Simulation summary

crystal	space group	system	method	result
Al8As3P4Sb	P3m1	-1.5% [11-20] uniaxial strain	r²SCAN	energy relative to the unstrained structure 1.975 meV/atom; stress along the uniaxial loading direction (positive for tension) -1.894 GPa
As3Ga5InSb3	P3m1	+0.8% (0001) biaxial strain	N12	energy relative to the unstrained structure 1.089 meV/atom; average of the two in-plane principal stresses (tension taken as positive) 0.958 GPa
H3Na2Rb	Immm	+0.75% [001] uniaxial strain	rSCAN	energy relative to the unstrained structure 0.041 meV/atom; stress along the uniaxial loading direction (positive for tension) 0.239 GPa
Mg2ZnN2	I4/mmm	-1% uniaxial strain along [100]	PET-OMAD-S (machine-learned potential)	energy relative to the unstrained structure 0.771 meV/atom; stress along the uniaxial loading direction (positive for tension) -2.100 GPa